DFT results

| Formula | Symmetry | Case | Functional | Remark | Result |
|---|---|---|---|---|---|
| YPd5Ga | P4/mmm | Cd_Ga, on 1 of 4 sublattice sites | r²SCAN+SOC | - | substitution energy 1.89 eV |
| lanthanum(III) tungstate | C2/c | Ru_W (4-fold site), on 1 of 6 sublattice sites | TM | doubtful: it includes the strain energy of another functional's geometry | substitution energy 6.03 eV |
| Hg2ZnCd3S2Se4 | P1 | - | Stillinger-Weber (force field) | - | volume per atom 26.0 Å³ per atom |
| BeZnS2 | Pna21 | (100) surface, 15.5 Å film | WC | doubtful: it includes the strain energy of another functional's geometry | surface energy γ 0.67 J/m2 |
| Co3PdNi | Cmcm | (001) facet, thickness t = 6.0 Å | PBEsol | - | DOS within ~0.2 eV of EF 1.185 states/eV per atom; spin polarisation of the electronic states near the Fermi level -71.20 %; maximum local spin moment 1.887 μ_B |
| TaW3N4 | Pmm2 | Sb_W (site 2 of 3), on 1 of 12 sublattice sites | r²SCAN+D3(BJ)+SOC | - | DOS within ~0.4 eV of EF 0.326 states/eV per atom |
| Sc2In2GaN5 | C2/m | (100) facet, thickness t = 18.4 Å | r2SCAN | - | E_vac − EF 5.27 eV |
| Ag2SiSeTe2 | Cm | Al_Si, on 1 of 6 sublattice sites | HSE06 | - | calculated largest Eg near the Fermi energy 1.046 eV; calculated occupied-unoccupied gap 0.000 eV |
| germanium ditelluride | I-42d | (110) facet, thickness t = 6.2 Å | BEEF-vdW | - | E_vac − EF 4.77 eV |
| InGaSSe | - | Si_Ga in a sheet, on 1 of 9 sublattice sites | HSE03 | - | calculated largest Eg near the Fermi energy 1.704 eV; total magnetic moment per cell 1 μ_B; maximum local spin moment 0.052 μ_B |
| Mg4ZnS4Te | Cm | - | r2SCAN | - | electron band mass 0.25 m0 |
| BeCu2I4 | I-42m | - | PBEsol | - | single-crystal elastic constant C13 23.64 GPa; single-crystal elastic constant C33 41.78 GPa; single-crystal elastic constant C44 22.13 GPa; isotropic Poisson ratio (VRH) 0.274; longitudinal acoustic velocity (polycrystalline average) 2.959 km s⁻¹; polycrystalline transverse sound velocity 1.651 km s⁻¹ |
| TaPd6Te | P4/mmm | Vac_Pd^{×} (next to 8 Pd and 4 Te), relative to the pure elements, supercell of 32 atoms | r²SCAN-L | doubtful: it includes the strain energy of another functional's geometry | energy of formation 0.35 eV |
| Pd8AuIn2 | C2/m | (001) facet, thickness t = 12.1 Å | r²SCAN+SOC | - | E_vac − EF 4.43 eV |
| MgAuBiTe3 | P21/m | - | PBEsol | - | volume per atom 28.8 Å³ per atom |
| AgRhGeS4 | Imma | Sb_S (next to 1 Ag, 1 Ge and 2 Rh), on 1 of 16 sublattice sites | optB86b-vdW | doubtful | total magnetic moment per cell 0.000 μ_B; maximum local spin moment 0.000 μ_B |
| protactinium diphosphide | P4/nmm | Vac_P^{×} (5-fold site), 24-atom host supercell | LDA+SOC | - | DOS within ~0.4 eV of EF 1.192 states/eV per atom |
| Zr3Ir2PdAl3 | P-62m | (10-10) surface, 12.3 Å film | HSE06 | - | calculated electronic band gap 0.00 eV |
| Cd3Zn3S2Te3Se | Pm | - | r2SCAN | - | electron band mass 0.12 m0 |
| RhZn15 | P312 | Vac_Zn^{×} (site 1 of 5), 48-atom supercell, Rh-rich conditions | PBEsol | - | energy of formation 0.29 eV |
| ScHfPt | Pnma | Ni_Pt, on 1 of 8 sublattice sites | r²SCAN+rVV10 | - | substitution energy 1.93 eV |
| Li2GeF6 | P42/mnm | (001) surface, 8.8 Å film | r²SCAN+rVV10 | - | electron affinity χ 1.45 eV |
| Sc8C5 | C2/m | Vac_C^{×} (site 2 of 3), 26-atom host supercell | HSE06 | - | DOS within ~0.4 eV of EF 0.500 states/eV per atom |
| Cs3H2F | I4/mmm | (100) facet, thickness t = 6.5 Å | HSEsol | - | calculated electronic band gap 2.43 eV |